evGW0@r2SCAN gives MgZn3S2Se2 (R3m) (-0.5% uniaxial strain along [0001]) a theoretical direct band gap of 3.124 eV.